Calculated properties

Within HSE, a (10-11) slab of Y3La2 (space group R-3m, rhombohedral) (film 9.3 angstroms in thickness) (remark: doubtful: it includes the strain energy of another functional's geometry) is found to have a surface energy per unit area of 1.00 J/m^2.